DFT results

Co2B (I4/mcm), at 300 K | r²SCAN | median mean free path of heat-carrying phonons 36 nm | median velocity of the phonons responsible for heat conduction 3.7 km/s | median phonon scattering time for heat-carrying modes 8.8 ps
LaSF (P4/nmm), at 300 K | r²SCAN | median mean free path of heat-carrying phonons 20 nm | median velocity of the phonons responsible for heat conduction 2.6 km/s | median phonon scattering time for heat-carrying modes 6.9 ps